With PBE, we obtain for orthorhombic Tc2N [Pnnm, no. 58] (without spin polarization) a formation energy per atom of 0.08 eV per atom. Calculations on tetragonal NaMnZnAs2 [I-4m2, no. 119] with r2SCAN yield a magnetic moment of 0.80 μB per atom.